First-principles data

crystal  space group  system  method  magnetic moment of Au [μB]
cubic Ni  Fm3̄m  solute element Au at the (111)-oriented free surface, Au dopant occupying a surface Ni lattice site at the step foot, one dopant per 7.3 Å step length, non-reconstructed (332) vicinal slab, 11.3 Å terraces, close-packed B-step with a triangular microfacet  RPBE on rescaled PBEsol geometries  0.0